When a Rh interstitial in alpha-aluminum(III) oxide [R-3c] (charge 0, spin 1/2, about C1 symmetry, nucleus: O with 3 Al at 1.82 to 1.93 Å and 1 Rh at 2.03 Å, 2.03 Å from the atom with the most spin) is calculated with DD-PBE0 on HSE06 geometries, the isotropic hyperfine parameter a for ¹⁷O is -32.1 MHz, the anisotropic ¹⁷O hyperfine coupling constant b (A∥ = a + 2b) is -9.53 MHz, the oxygen-17 quadrupole coupling constant (QCC) is -2.70 MHz and the spin-up minus spin-down electron count in the atom's Voronoi cell is 0.048 electrons.

When a free-standing (0001) La2O3 slab (hexagonal, P-3m1) comprising 4 cation layers (Miller indices referred to a 3.9 × 3.9 × 6.1 Å cell, 2×2 surface cell, 1 H2O adsorbed per 53 Å² cell on each surface) is calculated with r2SCAN on r2SCAN+rVV10 geometries (remark: not checked against measurements; it may have no barrier to the lower form; only metastable), the excess energy over bulk hexagonal (P-3m1) and gas-phase H2O at 0 K is 220.1 meV per cation.

We ran LAK with a full core hole on r2SCAN geometries on an O atom (neighbours Ga at 1.83 Å (which has 4 O), Ga at 2.01 Å (5 O), In at 2.24 Å (5 O); 3.27 Å from the defect) at an O vacancy (charge 0; the missing O was bonded to 2 In and 2 Ga; nearest metals In at 2.0 Å, In at 2.0 Å, Ga at 2.1 Å, Ga at 2.5 Å and Ga at 3.1 Å) in indium gallium oxide (amorphous, 1 In per 5 Ga) (remark: such values missed their lab check; a learned potential made the glass) and found that its O K-edge XAS onset shift vs. the same atom in the defect-free structure is -0.48 eV and its shift in the center of gravity of the O K-edge absorption relative to the same atom without the defect is 0.13 eV.

When In4NiCa [Cmcm] ((101) surface orientation, in-plane transport direction orthogonal to [10-1], no grain boundaries, purely diffuse surface scattering) is calculated with r2SCAN + a Boltzmann size-effect model (remark: not checked against measurements; its bulk resistivity comes from a calculation that missed its lab check), the line resistivity at 295 K (5 nm CD, aspect ratio 1) is 56.2 μΩ cm, the line resistivity at 295 K (10 nm CD, aspect ratio 1) is 39.5 μΩ cm and the line resistivity at 295 K (20 nm CD, aspect ratio 1) is 30.5 μΩ cm.